{"compound": "Fe6Co2Al", "space_group": "R-3", "method": "r2SCAN meta-GGA", "enthalpy of formation [eV/atom]": -0.15}
{"compound": "Li5BO4", "space_group": "Pbca", "system": "(011) surface", "method": "r2SCAN meta-GGA", "surface energy per unit area [J/m²]": 0.79}
{"compound": "(010) MoAlSiO5 surface", "space_group": "Pmc21", "method": "r2SCAN meta-GGA", "remark": "perhaps lowered by a distortion", "surface energy per unit area [J/m²]": 1.59}
{"compound": "Mo3C2H", "space_group": "P-62m", "method": "r2SCAN meta-GGA", "G [GPa]": 58, "modulus of elasticity [GPa]": 161}